Formula & Case & Functional & Remark & IR band intensity per simulation cell (electric field along the surface normal) [km/mol] \\
\hline
Q³ α-cristobalite SiO$_{2}$(101) surface (4.9 SiOH nm⁻²) & band of the O-H stretch of weakly hydrogen-bonded OH bonded to Si (the highest in wavenumber of 3 such; 2 modes per cell) at the reacting site after the step Hf-O-H* + ZrCl4 → Hf-O-ZrCl3* + HCl (earlier: HfCl4 binds at O-H and loses Cl as HCl, then H2O replaces the grafted group's Cl with OH, releasing HCl (three times)), cell covering 1.6 square nanometres & rev-vdW-DF2 & not checked against measurements; the product may have lower forms & 23 \\